First-principles data

Within r²SCAN+rVV10, C14H24Cu2O22 [P-1] is found to have an average Bader volume of Cu of 10.4 Å^3, an average Bader volume of H of 2.3 Å^3, an average Bader volume of C of 5.6 Å^3 and an average Bader volume of O of 15.7 Å^3. Rh2CoGe4 [C2/m, no. 12] was studied in DFT-r2SCAN, where its average Bader volume of Co equals 12.0 Å^3, its average Bader volume of Rh equals 17.4 Å^3 and its average Bader volume of Ge equals 16.4 Å^3. Within DFT-r2SCAN, PdScBa [P4/nmm, no. 129] is found to have an average Bader volume of Ba of 40.0 Å^3, an average Bader volume of Sc of 13.6 Å^3 and an average Bader volume of Pd of 45.5 Å^3. IrMn2 [Pnma, no. 62] was studied in DFT-r2SCAN, where its average Bader volume of Mn equals 11.0 Å^3 and its average Bader volume of Ir equals 19.5 Å^3. Within DFT-r2SCAN, FeIr5 [P4/mmm] is found to have an average Bader volume of Fe of 9.5 Å^3 and an average Bader volume of Ir of 14.7 Å^3. AgRh4Mg5 [P4/mmm, no. 123] was studied in DFT-r2SCAN, where its average Bader volume of Mg equals 5.3 Å^3, its average Bader volume of Rh equals 25.2 Å^3 and its average Bader volume of Ag equals 25.9 Å^3. Within DFT-r2SCAN, IrCoY4 [C2/c, no. 15] is found to have an average Bader volume of Y of 19.9 Å^3, an average Bader volume of Co of 28.7 Å^3 and an average Bader volume of Ir of 40.9 Å^3. Within DFT-r2SCAN, Al3Dy2Si2 [C2/m, no. 12] is found to have an average Bader volume of Dy of 16.9 Å^3, an average Bader volume of Al of 16.2 Å^3 and an average Bader volume of Si of 24.9 Å^3.